Relaxed structures from a DFT study of B on Si's site near the interface of SiO2 on Si3N4

They can include metastable forms and reference structures, such as a clean host or a free molecule. Learned potentials proposed many of the starting structures, and made any amorphous part.

A periodic cell (BH11N81O75Si96, charge +1), relaxed in r2SCAN:
264
Lattice="11.3 0 0 0 11.3 0 0.0291 0.0511 25.4063" pbc="T T T"
O 6.248 10.119 0.126
O 4.561 3.08 0.245
Si 6.824 8.603 0.214
N 1.712 6.503 0.296
Si 3.181 9.705 0.308
O 10.422 10.581 0.321
O 8.946 5.914 0.365
N 10.665 7.87 0.379
Si 9.569 2.225 0.665
O 4.887 5.815 0.743
N 4.119 8.313 0.832
O 11.052 2.861 0.884
N 1.619 9.292 0.853
Si 6.135 4.821 1.038
Si 1.087 1.907 1.074
Si 3.312 3.799 1.073
N 3.736 11.117 1.093
N 8.253 3.093 1.284
Si 5.465 10.887 1.275
Si 9.972 6.624 1.392
N 6.222 1.019 1.61
O 2.463 2.535 1.642
N 5.077 3.471 1.647
N 9.204 0.856 1.824
N 6.587 7.924 1.793
Si 1.466 6.118 1.922
Si 10.544 11.087 1.895
N 11.155 5.483 1.962
Si 7.726 1.593 2.07
N 0.617 0.818 2.246
N 2.692 4.94 2.195
N 7.045 5.272 2.43
Si 4.997 8.385 2.372
Si 1.253 9.177 2.558
Si 5.478 2.07 2.754
Si 7.993 3.889 2.804
N 10.92 9.725 2.845
N 5.18 10.023 2.791
N 9.118 7.101 2.884
H 10.217 9 2.948
Si 3.717 10.966 2.887
Si 7.364 6.922 2.951
N 1.438 7.519 3.026
N 7.008 2.55 3.407
Si 10.947 4.597 3.433
H 3.591 6.864 3.472
N 2.339 10.147 3.507
N 4.261 1.211 3.63
N 0.855 3.407 3.688
N 9.454 3.828 3.722
Si 2.385 4.205 3.736
N 4.378 7.458 3.68
Si 0.66 1.679 3.843
H 9.676 1.865 4.115
N 10.417 1.275 4.457
Si 9.634 6.707 4.53
N 2.404 5.633 4.629
N 11.136 5.974 4.61
N 6.799 7.377 4.568
Si 1.326 6.886 4.684
N 1.919 1.122 4.896
N 3.435 3.5 4.897
Si 3.481 1.841 5.101
N 8.405 5.542 5.089
Si 1.853 10.69 5.098
H 7.373 2.451 5.222
Si 5.218 7.191 5.157
Si 9.001 4.011 5.457
N 0.289 10.39 5.664
Si 10.245 0.292 5.788
N 9.245 7.759 5.843
Si 3.276 4.959 5.893
Si 7.76 6.833 5.916
N 8.041 2.696 5.959
N 4.834 5.641 5.993
N 1.845 7.658 6.166
N 3.045 10.122 6.223
N 8.887 10.66 6.273
H 10.829 4.989 6.374
H 5.522 10.67 6.385
N 5.043 8.26 6.543
N 4.141 1.524 6.667
N 10.143 4.297 6.652
Si 3.331 8.499 6.78
Si 9.273 9.064 6.899
Si 4.255 11.115 6.957
N 10.713 0.836 7.312
N 2.247 5.131 7.312
Si 5.754 5.25 7.42
N 6.969 6.533 7.383
Si 0.333 10.624 7.378
Si 7.447 2.47 7.555
N 6.037 3.526 7.634
Si 1.802 6.759 7.71
N 7.676 9.137 7.749
Si 7.958 10.877 7.757
N 6.773 0.851 7.909
Si 6.304 8.118 7.857
N 10.742 9.266 7.946
N 1.612 0.19 8.141
Si 4.652 2.534 8.082
Si 10.229 3.78 8.246
N 0.563 3.141 8.258
N 3.136 7.66 8.299
Si 0.511 1.478 8.413
N 8.906 2.697 8.505
Si 1.939 4.046 8.607
N 4.199 10.827 8.681
N 4.865 5.529 8.836
N 3.242 3.068 8.869
N 0.56 6.926 8.916
Si 5.644 0.354 9.234
N 8.858 11.155 9.192
Si 0.228 8.582 9.296
Si 4.266 7.004 9.438
Si 2.578 10.949 9.432
N 5.587 8.137 9.463
Si 9.386 1.452 9.6
N 10.2 4.84 9.591
H 5.243 4.971 9.596
N 5.079 1.845 9.699
N 1.684 9.524 9.864
N 11.072 1.258 9.976
N 1.7 4.824 10.14
H 9.359 4.804 10.148
Si 0.23 5.723 10.199
N 6.449 10.635 10.296
Si 3.55 2.284 10.414
N 2.399 0.978 10.665
Si 8.034 11.167 10.686
N 10.889 8.668 10.883
Si 5.847 9.129 10.852
N 8.421 1.569 10.994
N 3.842 6.492 11.033
H 8.776 7.036 11.045
Si 2.911 5.013 11.343
Si 0.635 0.85 11.383
Si 1.159 9.198 11.466
N 3.666 3.472 11.699
N 11.152 6.237 11.835
Si 9.957 7.528 11.768
O 7.026 8.734 11.935
N 4.449 9.179 11.921
N 8.694 10.742 12.237
Si 3.749 7.638 12.321
N 0.937 10.663 12.281
N 2.017 8 12.403
Si 9.072 1.157 12.503
N 10.773 1.585 12.61
O 2.211 5.395 12.772
O 5.61 4.749 12.915
Si 1.135 6.598 12.938
Si 7.426 9.931 13.014
N 6.083 11.064 13.042
Si 4.538 3.54 13.238
N 9.615 8.16 13.322
Si 4.604 10.25 13.332
H 10.184 8.98 13.512
O 3.253 11.13 13.534
O 5.42 2.248 13.585
O 8.048 1.625 13.697
N 4.655 7.061 13.753
Si 1.692 10.736 13.809
Si 6.01 5.968 13.905
O 7.461 6.755 13.898
Si 6.508 1.144 13.969
Si 0.112 1.875 14.149
O 1.209 3.054 14.179
O 0.833 6.862 14.524
Si 8.42 7.943 14.528
O 0.903 0.547 14.643
O 3.614 3.749 14.6
O 1.522 9.409 14.685
N 7.57 9.442 14.665
N 4.849 9.56 14.925
O 10.273 2.186 15.236
Si 4.522 7.925 15.249
O 6.185 5.167 15.318
Si 2.268 3.281 15.4
O 6.391 0.538 15.488
Si 1.535 8.002 15.463
Si 6.295 10.197 15.663
O 3.057 7.612 15.838
O 9.139 7.76 15.963
O 2.465 1.869 16.237
O 5.652 7.421 16.33
O 1.547 4.357 16.433
Si 6.336 5.982 16.703
Si 10.288 1.988 16.834
O 10.521 5.782 16.845
O 0.833 8.228 16.896
O 8.821 1.514 17.248
Si 9.313 6.781 17.232
O 0.136 0.96 17.286
O 7.833 6.095 17.325
O 6.21 9.997 17.289
Si 1.742 0.895 17.37
Si 0.249 4.663 17.395
O 2.013 10.571 17.483
O 10.626 3.362 17.584
O 5.462 5.156 17.745
Si 1.243 9.259 18.094
O 4.709 2.822 18.443
O 7.311 3.3 18.525
Si 8.024 1.849 18.6
O 2.304 1.575 18.738
Si 5.84 3.945 18.726
O 9.671 7.503 18.657
O 11.119 9.699 18.741
Si 5.906 10.813 18.666
O 4.438 0.185 18.79
O 6.909 0.744 18.799
O 0.692 5.103 18.879
Si 3.858 1.651 19.167
O 2.126 8.425 19.204
Si 10.018 8.822 19.548
O 9.06 1.72 19.833
O 8.623 9.579 19.842
O 6.113 9.93 20.019
O 3.901 6.583 20.115
O 5.839 4.66 20.175
Si 2.575 7.474 20.448
Si 0.809 4.982 20.476
O 3.918 2.089 20.73
O 1.841 3.771 20.791
O 1.411 6.426 20.933
Si 7.459 9.927 20.928
Si 4.892 5.656 21.019
O 10.683 8.65 21.04
Si 9.189 1.021 21.279
O 10.714 4.604 21.273
O 10.41 11.281 21.416
Si 3.186 3.278 21.532
O 7.856 0.093 21.579
O 2.979 8.402 21.734
O 4.028 4.605 21.904
O 5.786 6.612 21.944
O 7.28 8.809 22.099
Si 10.928 9.901 22.071
O 9.568 2.286 22.238
O 1.203 10.232 22.311
Si 10.271 3.707 22.57
O 2.829 2.598 22.948
Si 6.787 7.462 22.867
Si 2.244 9.173 22.936
O 8.074 6.558 23.279
O 0.374 3.56 23.397
O 10.164 9.515 23.449
O 9.267 4.374 23.647
O 1.266 8.159 23.753
Si 1.722 2.993 23.995
O 3.544 6.396 24.129
O 3.249 9.783 24.066
Si 8.303 5.414 24.406
N 6.028 7.756 24.386
H 9.447 1.817 24.694
B 2.538 5.808 24.828
O 1.514 1.699 24.925
O 2.434 4.323 24.95
O 6.898 4.796 24.981
Si 9.907 9.276 25.025
Si 4.641 7.132 25.144
O 8.38 8.872 25.24
Si 1.017 8.04 25.336

A periodic cell (BH11N81O75Si96, net moment 1 μB), relaxed in r2SCAN:
264
Lattice="11.3 0 0 0 11.3 0 0.0291 0.0511 25.4063" pbc="T T T"
O 6.282 10.12 0.134
Si 6.829 8.589 0.22
N 1.789 6.529 0.311
Si 3.206 9.725 0.317
O 10.447 10.564 0.322
O 8.958 5.917 0.38
N 10.689 7.869 0.405
Si 9.649 2.242 0.688
O 4.956 5.9 0.848
N 4.152 8.346 0.839
O 11.114 2.905 0.943
N 1.646 9.308 0.867
Si 1.175 1.967 1.105
Si 6.109 4.798 1.098
N 3.777 11.134 1.104
N 8.315 3.091 1.287
Si 3.488 3.75 1.293
Si 5.508 10.895 1.286
Si 9.997 6.619 1.4
N 6.27 1.024 1.62
N 9.265 0.86 1.829
O 2.555 2.5 1.781
N 5.1 3.498 1.79
N 6.622 7.944 1.818
Si 1.514 6.122 1.905
Si 10.602 11.095 1.884
N 11.192 5.498 1.974
Si 7.782 1.589 2.064
N 0.664 0.837 2.242
N 2.694 4.929 2.238
N 7.101 5.268 2.445
Si 5.025 8.396 2.375
Si 1.296 9.184 2.567
Si 5.534 2.11 2.763
Si 8.041 3.883 2.8
N 5.216 10.033 2.804
N 9.148 7.103 2.9
H 10.262 9.016 2.944
N 10.966 9.742 2.858
Si 3.763 10.988 2.899
Si 7.393 6.917 2.952
N 1.476 7.525 3.037
N 7.092 2.526 3.417
Si 10.978 4.61 3.437
H 3.62 6.873 3.472
N 2.382 10.157 3.517
N 4.325 1.22 3.661
N 0.867 3.414 3.731
N 9.491 3.841 3.733
N 4.402 7.471 3.691
Si 0.693 1.681 3.841
Si 2.387 4.21 3.78
H 9.704 1.847 4.095
N 10.45 1.277 4.462
Si 9.661 6.711 4.538
N 11.166 5.986 4.626
N 6.827 7.37 4.581
N 2.429 5.643 4.664
Si 1.353 6.898 4.684
N 1.951 1.127 4.905
N 3.441 3.503 4.94
Si 3.518 1.843 5.105
N 8.444 5.543 5.12
Si 1.885 10.698 5.098
H 7.417 2.446 5.212
Si 5.243 7.193 5.158
Si 9.035 4.007 5.455
N 0.319 10.395 5.673
Si 10.273 0.296 5.787
Si 3.302 4.964 5.915
Si 7.786 6.832 5.926
N 9.268 7.767 5.853
N 8.067 2.699 5.966
N 4.86 5.646 6.011
N 1.865 7.669 6.179
N 3.067 10.128 6.239
N 8.912 10.667 6.28
H 10.878 4.962 6.362
H 5.546 10.668 6.409
N 10.188 4.277 6.648
N 5.065 8.261 6.553
N 4.166 1.526 6.687
Si 3.353 8.504 6.784
Si 9.293 9.07 6.902
Si 4.277 11.119 6.969
N 10.735 0.839 7.318
N 2.271 5.142 7.336
Si 5.782 5.256 7.429
N 6.997 6.538 7.399
Si 0.359 10.627 7.38
Si 7.469 2.476 7.555
N 6.061 3.53 7.649
Si 1.823 6.769 7.716
N 7.695 9.145 7.757
Si 7.98 10.882 7.758
N 6.796 0.857 7.921
Si 6.325 8.122 7.858
N 10.762 9.275 7.954
Si 4.673 2.538 8.09
N 1.633 0.194 8.153
Si 10.254 3.781 8.244
N 0.588 3.142 8.277
N 3.157 7.668 8.31
Si 0.531 1.479 8.417
N 8.927 2.703 8.512
Si 1.96 4.051 8.619
N 4.218 10.831 8.697
N 4.891 5.531 8.847
N 3.266 3.076 8.885
N 0.581 6.934 8.927
Si 5.663 0.36 9.241
N 8.878 11.158 9.198
Si 0.244 8.588 9.3
Si 4.286 7.006 9.439
Si 2.599 10.951 9.441
N 5.607 8.138 9.467
Si 9.404 1.456 9.601
N 10.219 4.846 9.588
H 5.268 4.975 9.608
N 5.099 1.849 9.714
N 1.701 9.528 9.874
N 11.088 1.26 9.981
H 9.373 4.81 10.139
N 1.713 4.825 10.154
Si 0.246 5.728 10.2
N 6.467 10.638 10.303
Si 3.568 2.286 10.423
N 2.416 0.979 10.677
Si 8.052 11.169 10.687
Si 5.86 9.131 10.849
N 10.902 8.672 10.889
N 8.435 1.572 10.996
N 3.856 6.491 11.036
H 8.789 7.04 11.049
Si 0.65 0.853 11.385
Si 2.924 5.014 11.35
Si 1.171 9.202 11.471
N 3.672 3.47 11.713
N 11.164 6.24 11.838
Si 9.97 7.531 11.771
O 7.034 8.735 11.938
N 4.459 9.178 11.918
N 8.704 10.745 12.243
Si 3.759 7.637 12.32
N 0.944 10.665 12.286
N 2.03 8.003 12.409
Si 9.081 1.16 12.506
N 10.782 1.589 12.61
O 2.226 5.4 12.78
O 5.613 4.743 12.923
Si 1.146 6.6 12.94
Si 7.431 9.934 13.012
N 6.085 11.065 13.043
Si 4.537 3.539 13.255
N 9.624 8.158 13.327
Si 4.606 10.248 13.326
H 10.19 8.98 13.519
O 3.256 11.128 13.539
O 5.419 2.247 13.603
O 8.049 1.625 13.698
N 4.66 7.054 13.752
Si 1.695 10.738 13.813
Si 6.017 5.965 13.907
O 7.467 6.753 13.891
Si 6.51 1.142 13.974
Si 0.118 1.883 14.146
O 1.214 3.062 14.181
O 0.834 6.863 14.524
Si 8.422 7.941 14.527
O 0.904 0.552 14.641
O 3.613 3.75 14.619
O 1.517 9.412 14.69
N 7.572 9.439 14.661
N 4.848 9.549 14.913
O 10.273 2.202 15.221
Si 4.521 7.917 15.247
O 6.205 5.161 15.314
Si 2.26 3.282 15.416
O 6.391 0.528 15.489
Si 1.531 8.003 15.467
Si 6.29 10.186 15.653
O 3.054 7.613 15.836
O 9.126 7.759 15.969
O 2.445 1.862 16.236
O 5.646 7.405 16.327
O 1.53 4.348 16.454
Si 6.336 5.969 16.706
Si 10.259 1.99 16.818
O 10.505 5.775 16.828
O 0.822 8.22 16.895
O 8.774 1.529 17.182
Si 9.308 6.778 17.239
O 0.103 0.956 17.269
O 7.827 6.092 17.335
O 6.18 9.96 17.268
Si 1.71 0.887 17.366
Si 0.222 4.658 17.41
O 1.979 10.562 17.477
O 10.596 3.356 17.581
O 5.457 5.131 17.73
Si 1.217 9.25 18.101
O 4.692 2.795 18.386
Si 7.989 1.805 18.559
O 7.287 3.265 18.551
Si 5.86 10.777 18.642
O 6.861 0.71 18.738
O 2.275 1.566 18.728
Si 5.812 3.919 18.723
O 9.675 7.494 18.661
O 11.086 9.701 18.725
O 4.398 0.161 18.76
O 0.617 5.114 18.897
Si 3.839 1.639 19.137
O 2.09 8.413 19.211
Si 9.993 8.827 19.55
O 9.055 1.572 19.744
O 8.576 9.551 19.815
O 6.059 9.869 19.976
O 5.782 4.643 20.161
O 3.848 6.566 20.154
Si 0.76 4.973 20.499
Si 2.525 7.467 20.476
O 3.924 2.094 20.683
O 1.836 3.789 20.733
O 1.345 6.432 20.943
Si 7.397 9.86 20.901
Si 4.843 5.621 21.045
O 10.654 8.706 21.043
Si 9.053 0.998 21.255
O 10.679 4.571 21.306
Si 3.147 3.244 21.513
O 7.741 11.341 21.528
O 10.319 11.335 21.524
O 2.925 8.425 21.736
O 4 4.555 21.915
O 5.76 6.567 21.955
O 9.173 2.359 22.123
O 7.249 8.742 22.068
Si 10.886 9.939 22.106
O 1.163 10.259 22.332
Si 10.137 3.604 22.533
O 2.712 2.489 22.844
Si 6.76 7.411 22.888
Si 2.214 9.2 22.956
O 0.153 2.984 23.201
O 8.042 6.497 23.292
O 10.138 9.489 23.465
O 9.3 4.357 23.702
O 1.252 8.178 23.775
Si 1.611 3.016 23.864
O 3.562 6.408 24.12
O 3.237 9.81 24.069
O 1.834 4.623 24.243
Si 8.292 5.375 24.446
N 6.02 7.744 24.4
B 2.431 5.805 24.648
H 9.552 1.816 24.72
O 1.604 1.828 24.971
O 6.889 4.762 25.035
Si 9.916 9.257 25.047
O 3.772 3.791 25.114
Si 4.622 7.111 25.171
O 8.391 8.843 25.252
Si 1.048 8.033 25.368

A periodic cell (BH11N81O75Si96, net moment 1 μB), relaxed in r2SCAN:
264
Lattice="11.3 0 0 0 11.3 0 0.0291 0.0511 25.4063" pbc="T T T"
O 6.263 10.112 0.127
Si 6.827 8.589 0.227
N 1.757 6.403 0.319
Si 3.196 9.7 0.307
O 10.465 10.566 0.31
O 8.99 5.871 0.372
N 10.689 7.848 0.384
Si 9.638 2.277 0.692
O 4.987 5.92 0.843
N 4.137 8.322 0.849
N 1.649 9.222 0.859
O 11.064 2.996 1.013
Si 1.151 2.071 1.075
Si 6.115 4.791 1.08
N 3.753 11.125 1.081
N 8.279 3.096 1.266
Si 3.462 3.882 1.305
Si 5.49 10.899 1.271
Si 9.992 6.623 1.387
N 6.25 1.029 1.592
O 2.551 2.587 1.71
N 5.07 3.507 1.699
N 9.259 0.878 1.816
N 6.617 7.959 1.83
Si 10.613 11.13 1.858
Si 7.759 1.59 2.046
N 11.234 5.551 1.984
Si 1.567 6.169 2.003
N 0.674 0.888 2.196
N 2.741 5.002 2.373
N 7.103 5.273 2.432
Si 5.016 8.402 2.383
Si 1.289 9.193 2.566
Si 5.5 2.154 2.7
Si 8.027 3.882 2.785
N 10.97 9.776 2.839
N 5.193 10.047 2.796
Si 7.385 6.915 2.947
N 9.146 7.099 2.886
H 10.253 9.062 2.93
Si 3.745 11.015 2.876
N 1.481 7.559 3.099
N 7.064 2.536 3.391
Si 10.988 4.598 3.426
H 3.669 6.822 3.477
N 2.37 10.183 3.498
N 4.298 1.26 3.622
N 0.885 3.422 3.736
N 9.493 3.841 3.707
N 4.399 7.478 3.708
Si 0.709 1.685 3.82
Si 2.391 4.241 3.861
H 9.708 1.8 4.046
N 10.467 1.272 4.445
Si 9.658 6.708 4.523
N 11.164 5.984 4.607
N 6.834 7.365 4.587
Si 1.345 6.916 4.742
N 2.409 5.66 4.761
N 1.955 1.132 4.902
N 3.437 3.516 5.002
Si 3.525 1.851 5.102
N 8.451 5.537 5.113
Si 1.892 10.703 5.092
H 7.411 2.445 5.194
Si 5.251 7.197 5.17
Si 9.041 3.996 5.437
N 0.329 10.388 5.666
Si 10.285 0.292 5.774
N 9.279 7.762 5.845
N 8.068 2.692 5.946
Si 7.798 6.826 5.927
Si 3.313 4.976 5.978
N 4.874 5.653 6.031
N 1.844 7.694 6.23
N 3.08 10.127 6.224
N 8.923 10.665 6.271
H 10.881 4.955 6.351
H 5.561 10.662 6.401
N 10.193 4.265 6.633
N 5.071 8.262 6.566
N 4.179 1.519 6.68
Si 3.357 8.511 6.803
Si 9.302 9.067 6.894
Si 4.291 11.115 6.959
N 10.745 0.838 7.304
N 2.285 5.16 7.389
Si 5.803 5.253 7.441
N 7.016 6.537 7.404
Si 0.365 10.623 7.373
Si 7.476 2.47 7.541
N 6.071 3.525 7.646
Si 1.829 6.783 7.757
N 7.707 9.144 7.75
Si 7.99 10.881 7.751
N 6.804 0.852 7.912
Si 6.339 8.12 7.864
N 10.765 9.274 7.953
N 1.64 0.19 8.144
Si 4.679 2.534 8.086
Si 10.261 3.777 8.234
N 0.594 3.141 8.27
N 3.173 7.678 8.332
Si 0.538 1.477 8.407
N 8.934 2.699 8.498
Si 1.961 4.048 8.642
N 4.226 10.825 8.689
N 3.273 3.075 8.885
N 4.914 5.528 8.859
N 0.585 6.941 8.955
Si 5.671 0.355 9.234
N 8.886 11.158 9.192
Si 0.24 8.598 9.309
Si 2.604 10.952 9.435
Si 4.305 7.002 9.45
N 5.626 8.132 9.474
Si 9.409 1.458 9.595
N 10.223 4.841 9.58
H 5.28 4.966 9.62
N 5.106 1.844 9.708
N 1.698 9.536 9.874
N 11.095 1.258 9.971
H 9.357 4.843 10.099
N 1.703 4.811 10.176
Si 0.242 5.725 10.212
N 6.475 10.636 10.298
Si 3.578 2.284 10.422
N 2.423 0.98 10.67
Si 8.059 11.17 10.683
N 10.901 8.683 10.898
Si 5.868 9.132 10.851
N 8.441 1.574 10.989
N 3.859 6.487 11.04
H 8.792 7.048 11.05
Si 0.655 0.855 11.378
Si 2.924 5.011 11.36
Si 1.174 9.207 11.474
N 3.679 3.469 11.714
N 11.16 6.243 11.845
Si 9.971 7.539 11.778
O 7.04 8.739 11.941
N 4.463 9.179 11.913
N 8.708 10.749 12.24
Si 3.762 7.638 12.32
N 0.952 10.672 12.284
N 2.032 8.004 12.405
Si 9.086 1.164 12.502
N 10.788 1.593 12.599
O 2.227 5.404 12.788
O 5.62 4.748 12.917
Si 1.147 6.604 12.943
Si 7.435 9.94 13.013
N 6.088 11.069 13.037
Si 4.545 3.543 13.254
N 9.623 8.166 13.333
Si 4.609 10.251 13.32
H 10.193 8.984 13.527
O 3.264 11.14 13.531
O 5.428 2.252 13.6
O 8.054 1.626 13.693
N 4.66 7.054 13.751
Si 1.703 10.748 13.811
Si 6.021 5.969 13.904
O 7.468 6.762 13.888
Si 6.515 1.144 13.971
Si 0.127 1.892 14.135
O 1.23 3.063 14.161
O 0.833 6.875 14.523
Si 8.419 7.95 14.531
O 0.906 0.558 14.637
O 3.621 3.757 14.616
O 1.533 9.419 14.682
N 7.569 9.448 14.662
N 4.845 9.549 14.903
O 10.281 2.224 15.203
Si 4.52 7.917 15.246
O 6.214 5.161 15.308
Si 2.263 3.291 15.406
O 6.387 0.531 15.484
Si 1.534 8.013 15.465
Si 6.28 10.19 15.65
O 3.054 7.614 15.836
O 9.117 7.772 15.974
O 2.445 1.875 16.233
O 5.646 7.401 16.323
O 1.522 4.358 16.433
Si 6.339 5.965 16.703
Si 10.252 2.009 16.8
O 10.505 5.791 16.816
O 0.817 8.24 16.885
O 8.76 1.549 17.142
Si 9.307 6.786 17.239
O 0.096 0.976 17.257
O 7.828 6.094 17.335
O 6.144 9.96 17.261
Si 1.703 0.907 17.364
Si 0.219 4.67 17.396
O 1.973 10.583 17.468
O 10.584 3.373 17.566
O 5.461 5.118 17.718
Si 1.215 9.269 18.093
O 4.688 2.801 18.414
Si 7.984 1.793 18.531
O 7.289 3.257 18.563
Si 5.835 10.78 18.636
O 6.847 0.706 18.702
O 2.263 1.585 18.728
Si 5.817 3.921 18.73
O 9.676 7.503 18.659
O 11.083 9.715 18.72
O 4.38 0.173 18.784
O 0.626 5.121 18.877
Si 3.821 1.653 19.161
O 2.101 8.436 19.189
Si 9.987 8.842 19.543
O 9.068 1.512 19.69
O 8.564 9.559 19.797
O 6.043 9.861 19.96
O 3.848 6.583 20.149
O 5.795 4.671 20.154
Si 0.749 4.999 20.486
Si 2.52 7.484 20.457
O 3.892 2.107 20.707
O 1.836 3.829 20.73
O 1.323 6.469 20.903
Si 7.381 9.861 20.882
Si 4.849 5.643 21.038
O 10.636 8.737 21.039
Si 9.014 1.005 21.226
O 10.645 4.595 21.252
O 7.705 0.049 21.498
Si 3.134 3.281 21.529
O 10.284 0.065 21.566
O 2.914 8.448 21.713
O 4.02 4.577 21.917
O 9.044 2.411 22.028
O 5.767 6.583 21.955
O 7.249 8.754 22.061
Si 10.863 9.959 22.113
Si 10.075 3.604 22.447
O 1.141 10.258 22.353
O 2.693 2.571 22.881
Si 6.766 7.427 22.887
Si 2.197 9.185 22.947
O 0.053 2.845 23.035
O 8.057 6.526 23.298
O 10.113 9.479 23.464
O 9.293 4.356 23.659
Si 1.465 3.129 23.752
O 1.239 8.148 23.754
O 1.524 4.79 23.851
O 3.494 6.479 24.146
O 3.221 9.787 24.066
Si 8.303 5.374 24.423
N 6.023 7.753 24.4
B 2.535 5.447 24.642
H 9.607 1.847 24.721
O 1.49 1.986 24.926
O 6.894 4.776 25.01
Si 9.92 9.259 25.046
O 3.267 4.345 25.204
Si 4.616 7.104 25.152
Si 1.039 7.966 25.328
O 8.4 8.849 25.302
